formula & system & method & remark & result \\
\hline
SiHI$_{2}$ adsorbed at the Ru/Si-terminated (110) face of CsCl-type RuSi & - & RPBE//rev-vdW-DF2 & the same calculation in rev-vdW-DF2 missed its lab check & formation energy taking HI(g), SiH$_{4}$(g) and H$_{2}$(g) as reference states -2.15 eV \\
cyclo[CH$_{2}$CH$_{2}$CH$_{2}$CH$_{2}$CH$_{2}$CH$_{2}$CH$_{2}$CH] adsorbate on the Si-terminated PtSi(011) facet (axes b < a < c) & - & r2SCAN+rVV10//rev-vdW-DF2 & the same calculation in rev-vdW-DF2 missed its lab check & formation energy relative to CH$_{4}$(g) and H$_{2}$(g) 5.06 eV \\
interstitial Cl in amorphous InGaZnO4 of low density (4.75 g/cm³) & at a site where it rests at charge -1 as a chloride ion, with Cl bonded to Zn at 2.60 Å, In at 2.65 Å, Fermi level at the conduction band minimum, against ½Cl2 & HISS & a learned potential made the glass; not checked against measurements; one site in one model & formation energy in charge state -1 -1.77 eV \\
one added water molecule (whole or as two hydroxyls) in amorphous In-Ga-Zn oxide (In:Ga:Zn = 4:1:1) & at a site beside a void where it rests at charge 0 as two hydroxyls, with O bonded to Ga at 2.04 Å, In at 2.34 Å, In at 2.38 Å, and O bonded to In at 2.21 Å, In at 2.24 Å, In at 2.28 Å, Fermi level at the conduction band minimum, against water vapour & HISS & a learned potential made the glass; not checked against measurements, and a related check on crystals missed; without dispersion; one site in one model & formation energy in charge state 0 -0.84 eV \\
Si(CH$_{3}$)$_{3}$ adsorbed on the Cu (111) facet & - & RPBE//rev-vdW-DF2 & the same calculation in rev-vdW-DF2 missed its lab check & formation energy taking CH$_{4}$(g), SiH$_{4}$(g) and H$_{2}$(g) as reference states 1.42 eV \\
cyclo[C(CHCH$_{2}$)CHCHCHCH]* on Ru(10$\bar{1}$1) & - & r2SCAN+rVV10//rev-vdW-DF2 & the same calculation in rev-vdW-DF2 missed its lab check & formation energy relative to CH$_{4}$(g) and H$_{2}$(g) 5.17 eV \\
CH$_{3}$C(CH$_{2}$)N adsorbed on the Co (0001) facet & - & rev-vdW-DF2 & this method missed its lab check & formation energy taking CH$_{4}$(g), NH$_{3}$(g) and H$_{2}$(g) as reference states 2.17 eV \\
Rh(acac) adsorbed on Rh(211) & acac: acetylacetonate & rev-vdW-DF2 & this method missed its lab check & formation energy relative to Rh(s), CH$_{4}$(g), H$_{2}$O(g) and H$_{2}$(g) 3.99 eV \\
SiHN(CH$_{3}$)$_{2}$* on Si-terminated CoSi$_{2}$(111) & - & RPBE//rev-vdW-DF2 & the same calculation in rev-vdW-DF2 missed its lab check & formation energy relative to CH$_{4}$(g), NH$_{3}$(g), SiH$_{4}$(g) and H$_{2}$(g) 1.66 eV \\
Mo(NH$_{2}$)(CO) on Mo/N-terminated β-Mo$_{2}$N(001) & - & optB88-vdW//rev-vdW-DF2 & the same calculation in rev-vdW-DF2 missed its lab check & ΔE$_{f}$ (vs. Mo(s), CH$_{4}$(g), H$_{2}$O(g), NH$_{3}$(g), H$_{2}$(g)) 0.70 eV \\
cyclo[CH(SiCl)CHCHCHCH] bound to the Si termination of MnP-type RhSi(011) (indexed with b < a < c) & - & RPBE//rev-vdW-DF2 & the same calculation in rev-vdW-DF2 missed its lab check & formation energy relative to HCl(g), SiH$_{4}$(g), CH$_{4}$(g) and H$_{2}$(g) 5.29 eV \\
SiCl2SiCl3 adsorbed on Si-terminated tetragonal MoSi2(112) precovered with 9.7 O per nm² & 1.24 nm² cell & r2SCAN+rVV10//rev-vdW-DF2 & the same calculation in rev-vdW-DF2 missed its lab check on clean surfaces; the surface itself rearranges; the layer rearranges into a lower form than its reference; the layer has a lower arrangement that the search missed; the search may have missed a lower arrangement of the layer; may include a further rebuilding of the surface & formation energy taking HCl(g), SiH$_{4}$(g) and H$_{2}$(g) as reference states -5.33 eV; ΔΔE_ads vs. clean surface (positive = weaker binding) 0.19 eV \\
V_O near the Al$_{2}$O$_{3}$/Si(001) interface & 2.8 Å into the amorphous Al2O3 from interface 1, the upper (001) face of Si against Al2O3, at a site bonded to 3 Al, Fermi level at the VBM of Si, against O2 molecules & DFT-HSE06 & one site in one model; a nearby site is lower; a lower state of another sort isn't counted; a lower structure may be missing; not checked against measurements & defect formation energy in charge state +2 4.82 eV \\
fluorine interstitial (F_i) in amorphous In-Zn oxide with In:Zn = 1:3 & site where it relaxes to a fluoride ion in the -1 charge state, F coordinated to two Zn (2.04, 2.11 Å) and one In (2.56 Å), Fermi level at the CBM, referenced to ½F$_{2}$ & HISS & a learned potential made the glass; not checked against measurements; one site in one model & formation energy in charge state -1 -3.95 eV \\
NH/C54-TiSi$_{2}$(131) (Si/Ti-terminated, axis convention a < b < c) & - & r2SCAN+rVV10//rev-vdW-DF2 & the same calculation in rev-vdW-DF2 missed its lab check & formation energy relative to NH$_{3}$(g) and H$_{2}$(g) -1.32 eV \\
an interstitial N2 molecule in amorphous In-Ga-Zn oxide (In:Ga:Zn = 1:3:2) & at a site beside a void where it rests at charge 0 as an N2 molecule, with N bonded to no metal, and N bonded to no metal, Fermi level at the conduction band minimum, against N2 gas & HISS & a learned potential made the glass; not checked against measurements; without dispersion; one site in one model & formation energy in charge state 0 1.03 eV \\
an O vacancy in amorphous In-Ga-Zn oxide (In:Ga:Zn = 1:1:2) & mean over 3 sites with 2 Ga + 1 Zn around the O site, Fermi level at the conduction band minimum, against ½O2 & DFT-HSE06 & a learned potential made the glass; not checked against measurements & formation energy in charge state +2 3.77 eV \\
Ta(HBr)(NH2)Br2 adsorbed on N-terminated ε-TaN(10-11) & - & optB88-vdW//rev-vdW-DF2 & the same calculation in rev-vdW-DF2 missed its lab check; some starts fell apart, so it may be short-lived & formation energy relative to Ta(s), HBr(g), NH$_{3}$(g) and H$_{2}$(g) -5.97 eV \\
NiCp adsorbed on Si-terminated NiSi2(111) & - & optB88-vdW//rev-vdW-DF2 & the same calculation in rev-vdW-DF2 missed its lab check & formation energy with Ni(s), CH$_{4}$(g) and H$_{2}$(g) as reference states 4.64 eV \\
an interstitial N2 molecule in amorphous In-Ga oxide (In:Ga = 3:1) & at a site beside a void where it rests at charge 0 as an N2 molecule, with N bonded to In at 2.60 Å, and N bonded to In at 2.49 Å, Fermi level at the conduction band minimum, against N2 gas & DFT-r2SCAN & a learned potential made the glass; not checked against measurements; without dispersion; one site in one model & formation energy in charge state 0 1.72 eV \\
hydrogen interstitial close to the amorphous HfO$_{2}$/amorphous InGaZn$_{4}$O$_{7}$ interface & 1.1 Å from interface 1 on the amorphous HfO$_{2}$ side, bonded to 1 O when charged +1 and to 1 Hf + 1 Zn when charged -1, E$_{F}$ at the valence-band top of amorphous InGaZn$_{4}$O$_{7}$, relative to molecular H$_{2}$ & DFT-r2SCAN & one site in one model; not checked against measurements & defect formation energy in charge state +1 -1.98 eV \\
CH$_{2}$CHCHC adsorbed on the Ni (111) facet & - & optB88-vdW//rev-vdW-DF2 & the same calculation in rev-vdW-DF2 missed its lab check & formation energy relative to CH$_{4}$(g) and H$_{2}$(g) 3.85 eV \\
SiBrCl adsorbed on Si-terminated TiSi(210) (axes b < c < a) & - & r2SCAN+rVV10//rev-vdW-DF2 & the same calculation in rev-vdW-DF2 missed its lab check & formation energy relative to HCl(g), SiH$_{4}$(g), HBr(g) and H$_{2}$(g) -2.66 eV \\
N vacancy near the interface of Si$_{3}$N$_{4}$ on polar Al$_{0.25}$Ga$_{0.75}$N surfaces & 4.0 Å deep in a-Si$_{3}$N$_{4}$ on N-face Al$_{0.25}$Ga$_{0.75}$N (000$\bar{1}$), interface 2, 3 Si neighbours, Fermi level at the Al$_{0.25}$Ga$_{0.75}$N valence-band maximum, chemical potential from the N$_{2}$ molecule & DFT-HSE06 & one site in one model; not converged with the cell's size; not checked against measurements & defect formation energy in charge state +3 -5.08 eV \\
SiN* on Si-terminated Mo$_{3}$Si(110) & - & optB88-vdW//rev-vdW-DF2 & the same calculation in rev-vdW-DF2 missed its lab check & formation energy taking NH$_{3}$(g), SiH$_{4}$(g) and H$_{2}$(g) as reference states -0.42 eV \\
MoCl$_{2}$(ads) on N-precovered Mo(110) with an N areal density of 7.1 × 10^14 cm⁻² & surface cell area 1.12 nm² & optB88-vdW//rev-vdW-DF2 & the same calculation in rev-vdW-DF2 missed its lab check on clean surfaces; the layer rearranges into a higher form than its reference, and a lower one may exist & formation energy with Mo(s), HCl(g) and H$_{2}$(g) as reference states -2.40 eV; ΔΔE_ads vs. clean surface (positive = weaker binding) 0.70 eV \\
CH3CH adsorbed on Al/Ni-terminated NiAl(110) & - & RPBE//rev-vdW-DF2 & the same calculation in rev-vdW-DF2 missed its lab check & formation energy relative to CH$_{4}$(g) and H$_{2}$(g) 2.89 eV \\
an interstitial N2 molecule in amorphous In-Ga-Zn oxide (In:Ga:Zn = 10:1:1) & at a site beside a void where it rests at charge 0 as an N2 molecule, with N bonded to In at 2.61 Å, and N bonded to no metal, Fermi level at the conduction band minimum, against N2 gas & DFT-r2SCAN & a learned potential made the glass; not checked against measurements; without dispersion; one site in one model & formation energy in charge state 0 1.47 eV \\
Al(Me-amd)Cl adsorbed on Al/Co-terminated CoAl(110) & Me-amd: N,N'-dimethylacetamidinate & rev-vdW-DF2 & this method missed its lab check & ΔE$_{f}$ (vs. Al(s), CH$_{4}$(g), NH$_{3}$(g), HCl(g), H$_{2}$(g)) 0.28 eV \\
one added water molecule (whole or as two hydroxyls) in amorphous Ga2O3 & at a site beside a void where it rests at charge 0 as two hydroxyls, with O bonded to Ga at 1.90 Å, Ga at 1.92 Å, and O bonded to Ga at 1.87 Å, Ga at 2.25 Å, Fermi level at the conduction band minimum, against water vapour & HISS & a learned potential made the glass; not checked against measurements, and a related check on crystals missed; without dispersion; one site in one model & formation energy in charge state 0 -1.13 eV \\
Ga_Al point defect close to the interface of amorphous Al$_{2}$O$_{3}$ on amorphous InGaZn$_{4}$O$_{7}$ & 2.0 Å into the amorphous Al2O3 from interface 1, at a site bonded to 4 O, Fermi level at the VBM of amorphous InGaZn4O7, against α-Ga and fcc Al & DFT-r2SCAN & one site in one model; not checked against measurements & defect formation energy in charge state 0 2.94 eV \\
Al(N(CH$_{3}$)$_{2}$)3F adsorbed on a (110)-oriented, aluminum-terminated Al$_{3}$Ti substrate & - & rev-vdW-DF2 & this method missed its lab check & ΔE$_{f}$ (vs. Al(s), CH$_{4}$(g), NH$_{3}$(g), HF(g), H$_{2}$(g)) 0.78 eV \\